IrNi5 (C2/m), (110) surface, 12.8 Å film | HSE06 (remark: doubtful: it includes the strain energy of another functional's geometry) | specific surface energy: 1.64 J/m²
KN3 (potassium azide) (R-3m), (11-20) face, 10.3 Å film | PBEsol+D3(BJ) (remark: doubtful: it includes the strain energy of another functional's geometry) | specific surface energy: 0.25 J/m²
TiNiSi2, slab cut parallel to the (100) plane, about 11 Å thick (on the ordered crystal's own axes) | rev-vdW-DF2 | density of states N(E) averaged over approximately EF ± 0.2 eV: 0.762 states/eV per atom
MgHfCu4 (F-43m), Co at the Cu position (Co_{Cu}), 1 in 16 | LDA (remark: doubtful: it includes the strain energy of another functional's geometry) | ΔE_sub: -0.06 eV
BaGaAlTe4(1 0 0) surface (P4/nbm), 4.2 Å film | PET-OMat-S (machine-learned potential) | specific surface energy: 0.17 J/m²
Y4AgSeS2 (P2/m) | r2SCAN | density of states N(E) averaged over approximately EF ± 0.4 eV: 0.513 states/eV per atom
NiCuSn2 (Pmma), Li at the Ni position (Li_{Ni}), 1 in 8 | HSE06 | density of states N(E) averaged over approximately EF ± 0.4 eV: 0.355 states/eV per atom
HfTiNbN3 (P3m1), (11-20) surface, 7.7 Å film | HSE06 (remark: doubtful: it includes the strain energy of another functional's geometry) | specific surface energy: 2.54 J/m²
HgZn3S3Te (P3m1), Se substituting for S (next to 3 Hg and 1 Zn), 1 in 12 | PBEsol | ΔE_sub: 0.22 eV
Rb2MgCl2Br2 (I4/mmm), (100) surface, 12.5 Å film | SCAN | computed energy gap: 4.44 eV
NbCoC2 (P4/mmm) | HSE06 | density of states N(E) averaged over approximately EF ± 0.4 eV: 0.238 states/eV per atom | Voigt–Reuss–Hill shear modulus: 174.5 GPa | modulus of elasticity (Hill average): 437.8 GPa | excess enthalpy over a mechanical mixture of Fm-3m NbC and Fm-3m CoC: 86.56 meV atom⁻¹ | Poisson's ratio (Voigt–Reuss–Hill average): 0.255 | vL (polycrystal): 8.455 km/s
La5Ge2Sb (Fmmm) | r2SCAN | a: 11.86 Å | unit-cell parameter b: 11.86 Å | c-axis lattice parameter: 14.07 Å
V3SnO8 (P2), neutral V vacancy (site 2 of 3), 24-atom cell, from the pure elements | PBEsol | E_form: 5.00 eV
Ag3BrI2(0 1 0) surface (Imm2), 13.5 Å film | HSE06 | electron affinity (EA): 4.01 eV
TiNb2Ru4Al (R-3m), Pb substituting for Al, 1 in 4 | r2SCAN | density of states N(E) averaged over approximately EF ± 0.4 eV: 0.703 states/eV per atom
SrP2 (P2_1/c), Sb at the P position (Sb_{P}) (site 2 of 3), 1 in 24 | PET-OMat-S (machine-learned potential) | ΔE_sub: 0.62 eV